Calculated properties

We ran PBE on cubic RePdAgIn [F4̄3m] (in the unit cell of MnPdAgIn) and found that its density of states at the Fermi level is 0.495 states/eV per atom, its mean Fermi velocity is 4.958 10⁵ m/s, its spin polarisation near the Fermi level is 16.74 % and its largest spin moment on one atom is 1.860 μB.

We ran HSE06@PBE on Li2TaNbO6 [R3] (+1.5% biaxial strain in the (0001) plane) and found that its calculated smallest direct gap is 6.017 eV.

When trigonal Mo₂SeTe₃ [P3m1] is calculated with rev-vdW-DF2, the volume is 24.0 Å³/atom.

When PbZnTe2 [R-3m] is calculated with PBE, the volume is 29.3 Å³/atom.

When Ag5Ti2F13 [C2/m] (+1.5% biaxial strain in the (001) plane, other dimensions held) is calculated with PBEsol, the mean distance to the nearest neighbour is 2.066 Å, the shortest distance from Ag to its first shell of neighbours is 2.360 Å and the longest distance from Ag to its first shell of neighbours is 2.728 Å.

When a free-standing 2D crystal of Sn₂SSe (in-plane uniaxial ε = +3.2%, ⊥ shortest lattice translation, other dimensions kept constant) is calculated with HSE06@PBE, the electron affinity is 3.22 eV.

We ran r2SCAN0 on tetragonal BaCaZr₂O₆ [P4/mmm] (in the unit cell of BaSrZr₂O₆) and found that its calculated band gap is 5.90 eV.

We ran PBE on Ga3PSb2 [P3m1] and found that its formation energy is -0.18 eV/atom.

We ran PBE on CuAlCr4S8 [F-43m] (+0.5% biaxial strain in the (111) plane) and found that its volume is 17.8 Å³/atom.

We ran GW (G0W0@PBE) on orthorhombic GaAl₃As₄ [Amm2] ((100) in-plane biaxial strain of +2.4%, no out-of-plane cell relaxation) and found that its calculated band gap is 1.61 eV. When unstrained Ga0.25Al0.75As (alloy, F-43m) is measured, the band gap is 2.0 eV (300 K, indirect, Schottky barrier photoresponse).

When tetragonal LiAuSb [P4/nmm] (-3% isotropic strain within the (100) plane) is calculated with PBEsol, the volume is 21.1 Å³/atom.

We ran PBEsol on monoclinic K₂O₆BrCl [Cm] and found that its formation energy is -0.80 eV/atom.